* KBa3BiO6 (R-3c, No. 167): r²SCAN hole mass (in the ab plane) 4.6 m_e, hole mass (along c) 4.9 m_e
* GaWMoO6 (Pc, No. 7): r2SCAN+U hole mass (along b) 7.4 m_e, hole mass (at 18° from c) 8.7 m_e, hole mass (at 18° from the normal to the bc plane) 8.9 m_e